DFT results

Calculations on tetragonal AlIn$_2$NAs$_2$ [I-4m2, #119] (ε$_{biax}$ = -0.5% in the (001) plane) with DFT (r2SCAN) yield a relative change in the (001) interplanar spacing of 0.572 %. With AM05, we obtain for orthorhombic WNbCN [Amm2, #38] an atomic volume of 11 Å^3/atom. Calculations on rhombohedral Al$_2$Ga$_3$P$_2$Sb$_3$ [R3m, #160] with DFT (r2SCAN) yield a lowest zone-center optical phonon frequency (negative if imaginary) of 38.69 cm⁻¹, a mean κ$_{lat}$ (T = 300 K) of 18.45 W/m·K, a lattice thermal conductivity κ$_⊥$ (normal to c) at 300 K of 21.97 W/m·K and an average κ$_L$ at 300 K (isotopically pure) of 18.82 W/m·K. Calculations on monoclinic V$_2$GaAlO$_8$ [Cm, #8] with HSE06+BSE yield a ground-state direct-exciton binding energy of 1.135 eV, an E$_{opt}$ (first bright exciton) of 3.018 eV and a n(589 nm) with excitonic effects of 2.369. With DFT (r2SCAN), we obtain for trigonal AlInScN$_3$ [P3m1, #156] (under an applied pressure of 8 GPa) a lowest zone-center optical phonon frequency (negative if imaginary) of 146.3 cm⁻¹, a mean κ$_{lat}$ (T = 300 K) of 13.86 W/m·K, a lattice thermal conductivity κ$_⊥$ (normal to c) at 300 K of 14.66 W/m·K, a c-axis lattice thermal conductivity at 300 K of 12.27 W/m·K and an average κ$_L$ at 300 K (isotopically pure) of 13.88 W/m·K. With HISS, we obtain for trigonal Sn$_3$Ge$_8$C [P3m1, #156] an atomic volume of 23 Å^3/atom. Calculations on rhombohedral RuVF$_6$ [R-3, #148] with DFT (r2SCAN) yield an atomic volume of 12 Å^3/atom. Calculations on tetragonal Cu$_2$ScInO$_2$Te$_2$ [P4mm, #99] (under an applied pressure of 5 GPa) with hybrid DFT (HSE06) (remark: without LO-TO splitting) yield a highest optical phonon frequency at Γ of 533 cm⁻¹.